compound, space group, method, result
MgAg2Cd, Fm-3m, r2SCAN meta-GGA, crystallographic density D_x 8.00 g/cm^3; formation energy with respect to competing phases -9 meV per atom; cohesive energy 2.28 eV/atom; DOS at E_F 0.26 per eV per atom
CaGa2GeO6, P21/c, r2SCAN meta-GGA, maximum eigenvalue of the hole effective-mass tensor 7.09 m_0; energy separation between the highest and second-highest valence bands at the VBM k-point 0.21 eV; closest approach in energy of the next band to the lowest conduction band in the vicinity of the CBM 2.12 eV; smallest energy separation to the next band among states near the valence band maximum 0.00 eV; splitting between the spin-up and spin-down conduction band minima 0.00 eV; absolute VBM offset between spin channels 0.00 eV